Computed values

r²SCAN run on Co-decorated Σ11 (113)[1-10] STGB of FCC Cu, substitutional solute on the Cu site, 4.72 atoms nm⁻² (remark: the solute's site lies off the boundary plane) finished: min. Co-Cu interatomic distance, d_min = 2.49 Å, Bader charge of the Co solute = 0.18 e, increase in normal expansion over the pure, solute-free grain boundary = 0.01 Å, magnetic moment of the Co solute = 1.85 μB